Simulation summary

- a-In-Zn-O (cation ratio In:Zn = 2:1), O atom (neighbours In at 2.14 Å (which has 6 O), In at 2.14 Å (6 O), In at 2.16 Å (6 O), In at 2.26 Å (6 O)), defect-free quenched configuration #8, spectral broadening 1 eV, measured ZnO peak used as the energy calibration standard: LAK with a full core hole on r2SCAN geometries (remark: not checked against measurements; a learned potential made the glass) peak cross-section of the O K-edge absorption (1st of 2 peaks) 0.96 Mb, peak cross-section of the O K-edge absorption (2nd of 2 peaks) 0.94 Mb
- amorphous InGaZnO4 of low density (4.75 g/cm³), O atom (neighbours Ga at 1.85 Å (which has 4 O), Ga at 1.86 Å (4 O), Ga at 1.97 Å (4 O)), defect-free, quenched sample 8, 1 eV broadening, energy scale calibrated to ZnO's measured peak: r2SCAN with half a core hole (remark: not checked against measurements; a learned potential made the glass) peak cross-section of the O K-edge absorption (1st of 2 peaks) 1.29 Mb, peak cross-section of the O K-edge absorption (2nd of 2 peaks) 0.99 Mb